DFT results

When C15 Fe2La (space group Fd-3m) is calculated with SevenNet-l3i5 (machine-learned potential), the bulk modulus B0 is 101 GPa. We ran SevenNet-0 (machine-learned potential) on AuHf4Pt3 (space group Pm) and found that its bulk modulus B0 is 148 GPa. When TiV2Ga3 (space group Cmmm) is calculated with DFT-PBEsol, the bulk modulus B0 is 151 GPa. When GeSc6Se2Te3 (space group C2/m) is calculated with DFT-r2SCAN, the bulk modulus B0 is 74 GPa. When ScHfBi (space group P4/nmm) is calculated with DFT-PBEsol, the bulk modulus B0 is 85 GPa. When Ge2Si3Sn2 (space group R3m) is calculated with SevenNet-l3i5 (machine-learned potential), the bulk modulus B0 is 62 GPa. We ran MACE-MPA-0 (machine-learned potential) on CsGaCl3 (space group Pm-3m) and found that its bulk modulus B0 is 32 GPa. When Be3Cd3SSe5 (space group Cm) is calculated with MACE-MPA-0 (machine-learned potential), the bulk modulus B0 is 59 GPa.